Calculated properties

Within CCSD(T)//ωB97X-D3(BJ), the gas-phase ion-pair formation e⁻ + GaMe2Ph → GaMe2⁺ + Ph⁻ + e⁻ (remark: not checked against measurements) is found to have a reaction threshold energy from thermochemistry at 0 K of 8.68 eV.